At the DFT (r2SCAN) level, Ga7Te10 in R32 shows a net spin moment of 0.00 μ_B/atom.

At the the study of doping limits (r²SCAN+rVV10, against HSE06's band edges) level, AgZn2InTe4 in I-4 shows a p-type Fermi-level pinning energy above the valence-band maximum of 0.26 eV and an E_C − E_F at the n-type doping limit of 0.33 eV.

At the r²SCAN+rVV10 level, In2ThSe3 in P21/m shows a shear elastic modulus of 10 GPa and a Young's modulus (Y) of 25 GPa.

At the r²SCAN+rVV10 level, a K2SeO3(11-22) slab in P-3 (remark: perhaps lowered by a distortion) shows a surface formation energy of 0.42 J m⁻².

According to DFT (r2SCAN), Ta2ZnGa5 in P-4m2 has a net spin moment of 0.00 μ_B/atom.

At the DFT (r2SCAN) level, ScNiBiO in P4/nmm shows a shear elastic modulus of 24 GPa and a Young's modulus (Y) of 67 GPa.

According to DFT (PBEsol), Y2Mo2C3 in C2/m has a volume per atom of 14.4 A^3/atom.

According to G0W0 with spin-orbit coupling, GaVO4 in I-4 has a computed E_g of 6.08 eV.

At the r²SCAN+rVV10, without spin-orbit coupling, over all directions level, ordered AlTe0.5S2.5 in P1 shows an electron band mass of 0.85 m₀.

According to DFT (r2SCAN), the (100) surface of HgCdTe2 in P-4m2 has a surface formation energy of 0.21 J m⁻².

At the hybrid DFT (HSE06) level, Sr7CoTi6Ir2O24 in P1 (remark: the magnetic order is undecided) shows a maximum magnetic moment on an individual atom of 2.57 Bohr magnetons, a saturation magnetization of 0.02 T and an E(lowest non-FM order) − E(FM) of -3 meV per magnetic atom.

At the DFT (r2SCAN) level, CaZn2F6 in Pnma shows a B_0 of 96 GPa.

According to DFT (r2SCAN), Ca8Mg8(NO4)(AsO4)7F8 in C2 has a ΔE_f of -2.63 eV/atom.

According to r²SCAN+rVV10, ordered CuAlTe1.5Se0.5 in C2 has a ΔE_f of -0.47 eV/atom.

At the DFT (r2SCAN) level, Li16Tl15Zn16AuS32 in P1 shows a density of 5.37 g/cm³, an E_compound − E_competing phases of 54 meV/atom and a cohesive energy of 3.14 eV/atom.

According to r²SCAN+rVV10, CNS2F5 in P-1 has a density of 2.37 g/cm³, an E_compound − E_competing phases of 324 meV/atom and a cohesive energy of 3.63 eV/atom.